Computed values

GaN, Li–Be complex (Li_Ga–Be_i), charge +1, spin 1/2, about Cs symmetry, nucleus: Ga with 4 N at 1.89 to 2.03 Å and 1 Li at 2.28 Å, 2.03 Å from the atom with the most spin | DD-PBE0 on HSE06 geometries | C_Q(⁶⁹Ga) 35.5 MHz | spin-up minus spin-down electron count in the atom's Voronoi cell 0.000 electrons
β-Ga2O3 in C2/m, Ca–H complex (Ca_Ga–H_i), charge +1, spin 1/2, on the Ga site with 6 O at a mean 2.00 Å, about C1 symmetry, nucleus: Ga with 6 O at 1.94 to 2.07 Å, 2.07 Å from the atom with the most spin | HSE06 | C_Q(⁶⁹Ga) 16.4 MHz | electric field gradient asymmetry parameter 0.46 | spin-up minus spin-down electron count in the atom's Voronoi cell -0.005 electrons | spin-up minus spin-down s occupation in the atom's PAW sphere -0.003 electrons | PAW-sphere p spin population of the atom -0.005 electrons